mullite-type Bi2Al4O9, ion: Cu, by: interstitial, directions: 1
functional: r2SCAN (on a learned potential's structures, which DFT didn't relax again where its forces were small, with any size correction from that potential's own relaxations)
interstitial Cu migration barrier along the lowest-energy path: 1.139 eV

CaPtZn2 (Cmcm), neutral calcium-site vacancy (V_Ca)
functional: r2SCAN meta-GGA
total magnetic moment difference (cell with one vacancy minus perfect cell): 0.00 μB

Sr3WN4(120) slab (Pmn21)
functional: r2SCAN meta-GGA
E_surf: 0.76 J/m²

K2NiF4-type Rb2MgF4 (I4/mmm)
functional: r2SCAN+rVV10
magnetization M: 0.00 μB/atom

LaCuTeSe (P21/c)
functional: r2SCAN+rVV10
E_form: -1.42 eV atom⁻¹

Sr2GdTaO6 (P21/c), (10-1) surface
functional: r2SCAN meta-GGA
ionization energy: 5.58 eV

Ag4Ga (I4/m)
functional: r2SCAN+rVV10
calculated density: 9.98 g/cm3
formation energy ΔE_cp relative to the most competing phases: 22 meV per atom
E_coh per atom: 3.14 eV atom⁻¹
electronic density of states at the Fermi level N(E_F): 0.26 per eV per atom

SnGe3 (P-4m2), isolated Sc impurity
functional: r2SCAN meta-GGA
solution energy of Sc: 0.23 eV
enthalpy of solution of Sc at saturation: 2.02 eV
relaxation volume of the Sc solute: 14.0 Å^3

MnFe3Al4 (Im-3m)
functional: DFT (PBEsol)
remark: the magnetic order is undecided
magnetization M: 0.00 μB/atom

Sc4Pt3Ga (R3m)
functional: r2SCAN meta-GGA
E_form: -1.16 eV atom⁻¹

Ga2VO4 (Imma)
functional: r2SCANh
magnetization M: 0.00 μB/atom

LuNi5Sn (Pnma)
functional: r2SCAN+rVV10
Wulff shape elongation: 1.02
flatness of the equilibrium crystal shape: 1.05
dominant facet family's share of the equilibrium crystal shape (ECS) area: 19.7 %
weighted surface energy of the Wulff shape: 2.10 J/m²
formation energy of a 5 nm nanoparticle: -0.127 eV atom⁻¹
ECS sphericity: 0.97

La3Ag4Sn4 (Immm)
functional: r2SCAN meta-GGA
magnetization M: 0.00 μB/atom

MnPt2Cu5 (Pbam)
functional: r2SCAN meta-GGA
volume: 12.9 Å³ per atom

Zr3Ti2Ga3 (P63/mcm), (11-22) surface
functional: r2SCAN meta-GGA
E_surf: 1.89 J/m²

TlLuTe2 (R-3m)
functional: HSE06 hybrid DFT
calculated direct gap E_g^dir: 2.14 eV
bandgap calculated with spin–orbit coupling (SOC): 0.91 eV

Y2Ti2O5S2 (I4/mmm)
functional: HSE06 hybrid DFT
calculated direct gap E_g^dir: 1.96 eV
measured: band gap = 1.9 eV

Zn2InSbO6 (R3)
functional: HSE06 hybrid DFT
magnetization M: 0.00 μB/atom

InAl3As4 (P-43m)
functional: DD-r2SCANH with spin-orbit coupling
DD-r²SCANH E_g(min. direct) − E_g(fundamental): 0.02 eV

In2Ga4O9 (P-3c1), (10-13) surface
functional: DFT (PBEsol)
E_surf: 1.34 J/m²

Nb3BeC (Cmcm)
functional: r2SCAN meta-GGA
G: 127 GPa
Young's modulus: 316 GPa

CuIn3Sb2Te2 (P-4m2)
functional: the study of doping limits (r2SCAN, against HSE06's band edges)
n-type dopability limit below the conduction-band minimum (CBM): -0.29 eV

MnCoB (Fmmm)
functional: r2SCAN meta-GGA
minimum site-exchange energy of two unlike atoms: -0.40 eV

Er3Zn7Ga4 (C2/m)
functional: r2SCAN meta-GGA
bulk modulus B_0: 90 GPa